DFT results

cubic InP [F-43m, cubic], O_P at the perfect screw dislocation, Burgers vector 1/2⟨110⟩, line along ⟨110⟩, core structure: glide set, reconstructed with a double period, one defect per 16.7 Å of line by r2SCAN meta-GGA (remark: not checked against measurements) → ε(+1/-1) − E_VBM,bulk at the core 0.63 eV, charge transition level ε(+1/0) in the bulk, relative to the VBM 0.87 eV
cubic Si [Fd-3m, cubic], H_i at the Frank partial (vacancy type), Burgers vector 1/3⟨111⟩, line along ⟨110⟩, fault plane (111), core structure: 5/7 ring, with every atom fourfold, one defect per 15.4 Å of line by r2SCAN meta-GGA (remark: not checked against measurements) → ε(+1/0) − E_VBM,bulk at the core 0.30 eV, ε(0/-1) − E_VBM,bulk at the core 0.46 eV, charge transition level ε(+1/-1) in the bulk, relative to the VBM 0.56 eV
cubic AlSb [F-43m, cubic], Sb substituting for Al at the Al core of a 90° Shockley partial, Burgers vector 1/6⟨112⟩, line along ⟨110⟩, glide plane (111), core structure: glide set, with the double-period reconstruction, one defect per 17.5 Å of line by r2SCAN meta-GGA (remark: not checked against measurements) → charge transition level ε(+2/+1) in the bulk, relative to the VBM 0.28 eV, charge transition level ε(+1/0) in the bulk, relative to the VBM 0.71 eV
cubic GaAs [F-43m, cubic], S_As at the As core of the Frank partial bounding an intrinsic stacking fault, b = 1/3⟨111⟩, ξ = ⟨110⟩, SF plane (111), best core geometry from the search, supercell length 16.0 Å per defect along the line by HSE06 on r2SCAN geometries (remark: not checked against measurements; includes the potential of a charged line, which depends on the cell) → ε(+1/-1) − E_VBM,bulk at the core 0.94 eV
cubic SiC [F-43m, cubic], Ni_Si at the Si core of the Lomer edge dislocation, Burgers vector 1/2⟨110⟩, line along ⟨110⟩, glide plane (001), core structure: 5/7 ring, one defect per 12.3 Å of line by HSE06 on r2SCAN geometries (remark: not checked against measurements; the crystal between the cell's cores is strongly sheared) → charge transition level ε(+1/0) in the bulk, relative to the VBM 0.50 eV, charge transition level ε(0/-1) in the bulk, relative to the VBM 0.92 eV
cubic AlAs [F-43m, cubic], aluminum vacancy in the core of the 90° Al-core Shockley partial, Burgers vector 1/6⟨112⟩, line along ⟨110⟩, glide plane (111), core structure: glide set, with the double-period reconstruction, one defect per 16.1 Å of line by r2SCAN meta-GGA (remark: not checked against measurements) → charge transition level ε(+3/+1) in the bulk, relative to the VBM 0.27 eV, charge transition level ε(+1/0) in the bulk, relative to the VBM 0.34 eV, charge transition level ε(0/-1) in the bulk, relative to the VBM 0.56 eV, charge transition level ε(-1/-2) in the bulk, relative to the VBM 0.85 eV, charge transition level ε(-2/-3) in the bulk, relative to the VBM 1.19 eV